r2SCAN+rVV10 gives AlCl3 adsorbed on graphite(0001) (coverage 0.77 per nm², intact) a net atoms-in-molecules (Bader) charge on the adsorbate of -0.03 e and a change in work function on adsorption (ΔΦ) of 0.53 eV.

r2SCAN meta-GGA predicts that a-InGaZnO (In:Ga:Zn = 1:3:6) (no defects) (remark: such values missed their lab check; a learned potential made the glass) has an ensemble average of the mean ¹⁷O C_Q magnitude over 4 quenched structures of 3.54 MHz, an average absolute oxygen-17 quadrupole coupling constant C_Q (smallest of 4 quenched samples) of 3.25 MHz, a highest per-sample mean magnitude of the ¹⁷O nuclear quadrupole coupling constant C_Q across 4 quenched samples of 3.78 MHz, a scatter (1σ) of the mean size of the quadrupole coupling C_Q of ¹⁷O (over 4 quenched samples) of 0.23 MHz, a mean size of the quadrupole coupling C_Q of ⁶⁷Zn (mean over 4 quenched samples) of 22.9 MHz and a mean size of the quadrupole coupling C_Q of ⁶⁷Zn (lowest of 4 quenched samples) of 21.7 MHz.

r2SCAN ΔSCF on HSE06 geometries gives an O atom (bonded to 2 Si at 1.65 Å with an angle of 129°; 2.7 Å from the defect's centre; 1.0 Å into the Si from the interface) at a Si dangling bond (backed by three Si, a centre of the Pb family) with added OH (charge 0; 0.3 Å into the Si from the interface) in a stack of SiO2-covered Si(001) (model #3) (remark: atoms' shifts narrowly missed their lab check; one small model of the interface; includes a wider rearrangement of the stack; atoms move off their sites; includes this model's interface dipole) an O 1s chemical shift from the average binding energy in the bulk-like region of the amorphous SiO2 in the absence of the defect of -1.15 eV.

r2SCAN meta-GGA predicts that Re at the Si position in β-silicon nitride (P6_3/m) (M_tot = 2 μ_B at q = +1, M_tot = 1 μ_B at q = 0) (remark: such values missed their lab check) has a PL band width W(0 K) for electron capture by the +1 state of 0.46 eV and a full width at half maximum of the emission band at 0 K for hole capture at charge 0 of 0.47 eV.

PBE0-D3(BJ)//ωB97X-D3(BJ) gives the gas-phase dissociation SnMe3(tBu) → SnMe3 + tBu (remark: not checked against measurements) a BDE at 0 K of 2.41 eV.

r2SCAN+rVV10 predicts that NH3 on an AlN(0001) slab with 75% as many F as top Al atoms (adsorbed as the whole molecule, 1.00 per square nanometre) (remark: the slab has an unscreened polarization field; a bond of the surface opens) has a net atoms-in-molecules (Bader) charge on the adsorbate of 0.05 e and a vacuum level shift upon adsorption of 0.33 eV.

RPBE//r2SCAN+rVV10 predicts that the reaction O-H* + (O)2Sn(NMe2)2* → (O)3Sn(NMe2)* + HNMe2 (later ligand exchange; following O-H* + Sn(NMe2)4 → O-Sn(NMe2)3* + HNMe2 and then O-H* + O-Sn(NMe2)3* → (O)2Sn(NMe2)2* + HNMe2; the grafted Sn is bonded to two O of the surface) on hydroxylated rutile SnO2(110), with 4.7 terminal OH and 4.7 bridging OH per nm² (1.29 nm² cell) (remark: r2SCAN+rVV10 missed its lab check on barriers; no saddle was found; sensitive to the slab's thickness; the proton has already passed before the step; the starting fragment isn't quite the equation's) has an activation energy E_a of 1.03 eV.

ωB97M-V/SMD//B3LYP-D4 with 12 explicit outer waters gives [CrO2(OH)2] (solvent: water) (singlet tetrahedral complex) (remark: a species often fell apart among outer waters) a mean total outer-water charge ⟨Q_IAO⟩ of 0.17 e.

LAK on r2SCAN geometries gives an O atom (bonded to 2 In and 2 Zn at 1.90 to 2.21 Å) in a-In-Zn-O (cation ratio In:Zn = 1:1) (undefected host, quenched structure no. 4) (remark: such values missed their lab check; a learned potential made the glass) a C_Q(¹⁷O) of -0.83 MHz.

a collision-limit estimate on CCSD(T)//PBE0-D3(BJ) predicts that the gas-phase reaction Li(OtBu) → Li + OtBu (remark: not checked against measurements) has a log₁₀ of the upper-bound high-pressure-limit rate coefficient in s⁻¹ at 200 °C of -26.3, a log₁₀ of the upper-bound high-pressure-limit rate coefficient in s⁻¹ at 300 °C of -18.7 and a log₁₀ of the upper-bound high-pressure-limit rate coefficient in s⁻¹ at 400 °C of -13.5.

HSE06-D3(BJ)//r2SCAN+rVV10 predicts that the reaction HfCl3* → HfCl2* + Cl* (further dissociation; following HfCl4 → HfCl3* + Cl*; the grafted Hf is bonded to two Si of the surface) on bare Si(100), with buckled dimers (p(2×2)) (1.18 nm² cell) (remark: not checked against measurements) has an energy change of the reaction of -0.18 eV and a reaction energy to the product, at the best site found of -0.30 eV.

HSE06 hybrid DFT gives a Ga dangling bond (backed by three As) with added H near the interface of HfO2 on GaAs(110) (0.9 Å into GaAs from interface 2, bottom GaAs (110) face / HfO2) (remark: one site in one model; a lower structure may be missing; not checked against measurements) an energy released on binding a free H atom, with the defect in charge state 0 both before and after of 3.04 eV, a binding energy (BE) relative to gas-phase atomic H (E_F − E_VBM = 0 in GaAs, positive means bound) of 1.92 eV, an energy cost of removing the bound H as a free atom with E_F at mid-gap of GaAs of 2.55 eV and an energy cost of removing the bound H as a free atom with E_F at the conduction band edge of GaAs of 2.93 eV.

transition-state theory on optB88-vdW//r2SCAN+rVV10 predicts that the reaction Mo(CO)6 → Mo(CO)5* + CO* at a full inhibitor layer of 1,2,4-triazole (bound by triazole → C2H3N3*; 2.7 per nm²), less one molecule per cell, on bare tungsten(110) (in-plane cell area 1.48 nm², pressure of the gas 10 Pa) (remark: not checked against measurements; an unconfirmed saddle; the product can fall back, so it assumes a further step that takes 1 s; with estimated vibrations) has a log10 of the net rate per site in s⁻¹ at 150 °C, for this reaction in the absence of competing ones of -7.1, a log10 of the net rate per site in s⁻¹ at 250 °C, for this reaction in the absence of competing ones of -5.8 and a log10 of the net rate per site in s⁻¹ at 350 °C, for this reaction in the absence of competing ones of -4.9.

PBEsol on r2SCAN+rVV10 geometries gives a vacuum-separated Hf0.5Zr0.5O2 (-111) slab containing 5 cation layers and constructed from the monoclinic structure (space group P21/c) (Hf planes alternating with Zr planes, H2O coverage: 1 per 44 Å² cell on each face) (remark: not checked against measurements) an energy above the monoclinic bulk (space group P21/c), with H2O referenced to the free molecule at 0 K of 167.1 meV per cation.

rev-vdW-DF2 predicts that the decomposition of adsorbed SiClF3 to adsorbed SiF3 and adsorbed Cl on the silicon-terminated (10-11) face of hexagonal MoSi2 (remark: this method missed its lab check) has an activation barrier relative to the adsorbed reactant of 0.71 eV and an energy of the activated complex relative to the reactant in the gas phase of 0.43 eV.

r2SCAN meta-GGA gives an In atom (bonded to 5 O; 3.87 Å from the defect) at an O vacancy (charge 0; the missing O was bonded to 3 Ga; nearest metals Ga at 1.5 Å, Ga at 1.7 Å, Ga at 2.3 Å, Ga at 3.1 Å and Zn at 3.1 Å) in a-InGaZnO (In:Ga:Zn = 1:4:1) (remark: not checked against measurements; a learned potential made the glass; with the core hole its sign may differ) an In 1s binding energy shift in the initial-state approximation, relative to the In mean in the pristine film of 0.42 eV and an initial-state chemical shift of the In 1s XPS binding energy from the same atom's defect-free value of 0.19 eV.

PBE0-D3(BJ)//ωB97X-D3(BJ) gives the gas-phase dissociative ionization e⁻ + AlCl3(NMe3) → AlCl2(NMe3)⁺ + Cl + 2 e⁻ (remark: not checked against measurements) a thermodynamic threshold energy at 0 K of 11.14 eV.

harmonic transition-state theory on optB88-vdW//rev-vdW-DF2 predicts that the reaction CH3NC(CH2)NCH2* → CH3NC(CH2)NCH* + H* on Ru(10-11) (remark: the same calculation in rev-vdW-DF2 missed its lab check on barriers) has a decadic logarithm of the forward rate coefficient in s⁻¹ at 200 °C of 8.6, a decadic logarithm of the forward rate coefficient in s⁻¹ at 300 °C of 9.4, a decadic logarithm of the forward rate coefficient in s⁻¹ at 400 °C of 10.0 and a log10(k_rev/s⁻¹) at 300 °C, per site at unit coverages of 6.7.

r2SCAN meta-GGA predicts that a Ga atom (bonded to 4 O; 3.61 Å from the defect) at an O vacancy (charge 0; the missing O was bonded to 2 Ga and 2 Zn; nearest metals Ga at 1.5 Å, Ga at 1.7 Å, Zn at 2.5 Å, Zn at 2.6 Å and Ga at 3.3 Å) in a-Ga-Zn-O (cation ratio Ga:Zn = 5:1) (remark: not checked against measurements; a learned potential made the glass; with the core hole its sign may differ) has a Ga 1s binding energy shift in the initial-state approximation, relative to the Ga mean in the pristine film of 0.30 eV and an initial-state chemical shift of the Ga 1s XPS binding energy from the same atom's defect-free value of -0.01 eV.

transition-state theory on rev-vdW-DF2//r2SCAN+rVV10 predicts that the reaction O-H* + WF6 → O-WF5* + HF on model ruthenium native oxide, disordered RuO2 on Ru(0001), OH density 3.8 per nm² (in-plane cell area 1.57 nm², pressure of the gas 10 Pa) (remark: this method missed its lab check on sticking probabilities; a lower path may exist; includes a rearrangement of the surface; its electronic state is in doubt; one patch of a glass that a learned potential made; other bonds change too; with estimated vibrations) has a log10 of the net rate per site in s⁻¹ at 150 °C, for this reaction in the absence of competing ones of -0.6, a log10 of the net rate per site in s⁻¹ at 250 °C, for this reaction in the absence of competing ones of -0.6, a log10 of the net rate per site in s⁻¹ at 350 °C, for this reaction in the absence of competing ones of -0.5 and a log10 of the net rate per site in s⁻¹ at 450 °C, for this reaction in the absence of competing ones of -0.4.

ωB97M-V//ωB97X-D3(BJ) gives gaseous TiCl2(OH)⁺ (cation of: dichloro(hydroxo)titanium) a spin multiplicity of the lowest electronic state of 1.

r2SCAN+rVV10 gives a shorted capacitor of tetragonal (P4mm) PbTiO3 (001) between SrO-ended SrRuO3(001) electrodes (17 cation planes thick, ending in TiO2, at -1% biaxial strain, cubic perovskite SrRuO3 strained to fit the film, abrupt single-domain model, at the interface that the polarization points toward) (remark: not checked against measurements) a 2D density of Ti(film)···Sr(electrode) close contacts of 27.1 per nm², a minimum d(Ti–Sr) across the interface (film Ti, electrode Sr) of 3.40 angstrom, a mean separation of film Ti and electrode Sr atoms in contact across the interface of 3.40 angstrom, a 2D density of Pb(film)···Sr(electrode) close contacts of 6.8 per nm², a minimum d(Pb–Sr) across the interface (film Pb, electrode Sr) of 4.03 angstrom and a mean separation of film Pb and electrode Sr atoms in contact across the interface of 4.03 angstrom.

ωB97M-V//r2SCAN+rVV10 predicts that the reaction HfCl4 → HfCl3* + Cl* (opening one of the surface's Si-O bonds) on Cl-terminated α-cristobalite SiO2(101) (4.9 Cl/nm²) (in-plane cell area 1.63 nm²) (remark: not checked against measurements) has a reaction energy from the separated reactants to the adsorbed products of 1.40 eV.

PBE0-D3(BJ) gives the gas-phase reaction YCp3 + H2O → YCp2(OH) + CpH (remark: not checked against measurements; the saddle lies below the separated products; the barrier from the reactants' complex may be much higher) an enthalpy of activation, ΔH‡, at T = 298 K for a single step, with separated reactants as the zero of enthalpy of 5.9 kJ/mol and an activation entropy at 298 K and 1 bar for a single step, relative to separated reactants of -133 J/(mol K).

r2SCAN meta-GGA predicts that an O atom (bonded to 2 Ga and 2 Zn; 2.69 Å from the defect) at an O vacancy holding two H (charge 0; as two H on metals; the missing O was bonded to 2 In, 1 Ga and 1 Zn; nearest metals Ga at 2.1 Å, In at 2.2 Å, Zn at 2.3 Å, In at 2.5 Å and Zn at 3.2 Å) in am-InGaZnO4 (remark: such values missed their lab check; a learned potential made the glass) has a C_Q(¹⁷O) of 2.90 MHz and an electric-field-gradient (EFG) asymmetry η of 0.45.

HSE06 on r2SCAN geometries gives an O atom (bonded to 1 In, 1 Ga and 1 Zn; 1.69 Å from the defect) at interstitial H (charge -1; as a hydroxyl; nearest metals Zn at 2.3 Å, Zn at 2.4 Å, Ga at 2.5 Å, In at 2.7 Å and In at 3.0 Å) in amorphous In-Ga-Zn oxide (In:Ga:Zn = 1:2:1) (remark: such values missed their lab check; a learned potential made the glass; metals trap two of the electrons, and in HSE06 such forms are almost never as stable as charge +1) a C_Q(¹⁷O) of 5.72 MHz.

harmonic transition-state theory on rev-vdW-DF2 gives the reaction CO* → C* + O* on Ni/Si-terminated NiSi(111) precovered with 13.0 Si per nm² (1.16 nm² cell) (remark: this method missed its lab check on clean surfaces' barriers; the surface itself rearranges) a decadic logarithm of the forward rate coefficient in s⁻¹ at 200 °C of 6.5, a decadic logarithm of the forward rate coefficient in s⁻¹ at 300 °C of 7.5, a decadic logarithm of the forward rate coefficient in s⁻¹ at 400 °C of 8.2, a log10(k_rev/s⁻¹) at 300 °C, per site at unit coverages of -4.4 and a log10 of the reaction probability per gas-surface collision at 300 °C of -6.7.

GGA-PBEsol gives 211 MAX phase vanadium aluminum carbide (remark: not checked against measurements) a Fermi surface area (both spin channels included) of 25.4 Å⁻², an average Fermi velocity of 3.90 ×10⁵ m/s and a g(E_F), electronic density of states per atom at the Fermi level of 0.593 states/(eV atom).

transition-state theory on rev-vdW-DF2//r2SCAN+rVV10 (no better than guessing on published processes) predicts that the initial uptake of MoOCl4 with no inhibitor on bare W(110) versus amorphous SiO2 with 4.1 OH per nm² (precursor at 10 Pa) (remark: this method missed its lab check on sticking probabilities; first steps on ideal surfaces, not a film's selectivity; one patch of a glass that a learned potential made; the slab has a lower form; this approach missed its lab check on selectivity; uptake on W(110) may be too high) has a base-10 logarithm of the uptake rate on W(110) relative to SiO2 at 250 °C of 2.3, a base-10 logarithm of the uptake rate on W(110) relative to SiO2 at 400 °C of 2.9 and a base-10 logarithm of the uptake rate on W(110) relative to SiO2 at 550 °C of 3.2.

HSE06-D3(BJ)//r2SCAN+rVV10 predicts that the etch step (*Ge)(*GeF)(*Si)SiF → the surface without it + SiF2(g) (SiF2 leaving, with its neighbour's F) on (100)-(2×1) Si0.5Ge0.5 with one F on each dimer atom (site with one Si atom initially bonded to one F (1.59 Å), one Si (2.36 Å) and two Ge (2.39, 2.47 Å), 1.22 nm² surface cell) (remark: r2SCAN+rVV10 missed its lab check on barriers; for the first to leave a perfect terrace; one random arrangement of the alloy; other bonds change too; the products lie above the transition state; the saddle covers only part of the step; the saddle may be that of another motion) has a maximum energy climb along the path through desorption, from any state to a later one of 3.36 eV.

transition-state theory on PBE0-D3(BJ) with Lindemann falloff gives the gas-phase reaction AlH2F → AlH + HF (remark: the same calculation in ωB97M-V missed its lab check on main-group rates) a log10 k (s⁻¹) at 300 °C in 100 Pa N2 of -17.2.

r2SCAN meta-GGA predicts that interfacial O at coincident Rh(111)/TiN(001) (site of lowest segregation energy, one solute atom per 1.00 nm², near-coincidence match of 16:11 surface cells, in-plane rotation 4.3°, misfit accommodated by straining TiN 2.4% and -0.8%) (remark: an idealized interface, with no sites tried inside the TiN) has a distance from the O solute to the nearest Ti atom of 1.95 angstrom, a distance from the O solute to the nearest Rh atom of 2.00 angstrom, a distance from the O solute to the nearest N atom of 2.39 angstrom, a Bader charge of solute O of -1.04 e and a Voronoi volume of the O solute of 11.8 Å³.